Computed values

PET-OMat-S (machine-learned potential) predicts that ordered Ba0.5Sr0.5TiO3 (space group #123) (-0.75% [001] uniaxial strain) has an E(ε) − E(0) of 0.551 meV per atom and an axial stress under uniaxial loading (tensile positive) of -1.862 GPa.